crystal	system	functional	remark	harmonic wavenumber [cm-1]	anharmonic wavenumber (Morse estimate) [cm-1]	harmonic wavenumber with D in place of H [cm-1]
α-cristobalite SiO2(101) surface with 4.9 single silanol groups per nm²	band of the O-H stretch of OH bonded to Si (one mode per cell) at the reacting site after the step O-HfCl3* + glycol → O-HfCl2(OCH2CH2OH)* + HCl (earlier: HfCl4 binds at O-H and loses Cl as HCl), 1.6 nm² cell	r2SCAN+rVV10	such values missed their lab check in r2SCAN+rVV10; the product may have lower forms	3809	3623	2773